Within r2SCAN, Sc2Sn [P4/nmm, #129] is found to have a modulus of elasticity in shear of 43 GPa and a Young's modulus of 107 GPa. Fe7As17 [C2/m, #12] was studied in r2SCAN, where its modulus of elasticity in shear equals 77 GPa and its Young's modulus equals 186 GPa.